First-principles data

Within r2SCAN+D4, the (100) surface of Cs₂TeCl₄Br₂ [I4/mmm, No. 139] (15.1 Å thick film) is found to have a surface energy σ of 0.15 J/m2.